Simulation summary

GaAlAsSb (space group C2/m) | PET-OMAD-S (machine-learned potential) | wavenumber of the lowest-lying optical phonon at the Brillouin zone centre (negative if imaginary) -82.54 cm^-1
Pt2PdNiSi4 (space group Pm), +2% uniaxial strain along [001] | DFT-PBE | maximum distance from Ni to its first-shell neighbors 2.912 Å | average transverse strain -0.680 %
TiWCo6 (space group P4/mmm), +2.25% biaxial strain in the (001) plane | DFT-PBE | perpendicular strain ε⊥ along the (001) normal -2.098 %
CoPt2Ni (space group Cmmm), +0.75% biaxial strain in the (100) plane | DFT-PBEsol (remark: not the ground state) | mean density of states in a window of roughly ±0.4 eV centred on EF 1.563 states/eV per atom | largest local spin magnetic moment μ_spin 1.842 Bohr magnetons | E(ε) − E(0) 1.899 meV/atom | mean biaxial stress (tension positive) 3.221 GPa
alpha-GeTe (space group R3m) | DFT-PBE | computed band gap 0.32 eV; vs measured: optical gap = 0.5 eV
SiGe5N8 (space group I-4), -1% biaxial strain in the (001) plane | PET-OMAD-S (machine-learned potential) | atomic volume 10.9 Å³ per atom
HfO2 (hafnia) (space group P4_2/nmc) | GLLB-SC | me* 1.01 m_e
TiNbSi4 (space group F222), +0.75% uniaxial strain along [001] | DFT-PBEsol | lattice constant a 4.774 Å | b lattice parameter 8.249 Å | c 8.632 Å | mass density 4.946 g/cm3 | mean NN distance 2.545 Å | minimum first-shell distance around Nb 2.585 Å
Ga5P3As2 (space group R3m) | DFT-PBEsol | atomic volume 21.1 Å³ per atom
BaCaZr2O6 (space group P4/mmm) | DFT-r2SCAN | me* 0.52 m_e
LuBiAl2O6 (space group R3), -1.2% biaxial strain in the (0001) plane | HSE06@PBE | computed band gap 4.32 eV
SnAl2SiO6 (space group R3) | MACE-MPA-0 (machine-learned potential) | E_f -2.42 eV atom⁻¹